r2SCAN predicts that neutral Vac_La in rocksalt LaSe (Fm-3m, no. 225) (32-atom supercell) has a mean outward shift of the defect site's first shell of neighbours of -0.014 Å and a largest shift of a host atom of 0.014 Å.
PBEsol predicts that neutral Vac_Ge (site 2 of 4) in SnSi3Ge4 (R3m, no. 160) (32-atom supercell) has a mean outward shift of the defect site's first shell of neighbours of -0.320 Å and a largest shift of a host atom of 0.697 Å.
PBEsol gives neutral Vac_O (site 3 of 4) in LuScSi2O7 (C2, no. 5) (33-atom supercell) a mean outward shift of the defect site's first shell of neighbours of -0.302 Å and a largest shift of a host atom of 0.314 Å.
r2SCAN gives a neutral C vacancy (site 2 of 2) in Ta6C2N (P312) (27-atom cell) a mean outward shift of the defect site's first shell of neighbours of 0.011 Å and a largest shift of a host atom of 0.035 Å.
PBE gives neutral Vac_Nb in δ′-NbN (P6_3/mmc, no. 194) (36-atom supercell) a mean outward shift of the defect site's first shell of neighbours of 0.093 Å and a largest shift of a host atom of 0.111 Å.
r2SCAN gives neutral Vac_Zn in rutile ZnF2 (24-atom supercell) a mean outward shift of the defect site's first shell of neighbours of 0.167 Å and a largest shift of a host atom of 0.216 Å.
PBEsol gives neutral Vac_S in SnGeSSe (R3m, no. 160) (28-atom supercell) a mean outward shift of the defect site's first shell of neighbours of -0.128 Å and a largest shift of a host atom of 0.200 Å.
PBEsol gives neutral Vac_P (next to 1 Ga and 3 In) in InGa2P3 (P3m1, no. 156) (24-atom supercell) a mean outward shift of the defect site's first shell of neighbours of -0.203 Å and a largest shift of a host atom of 0.360 Å.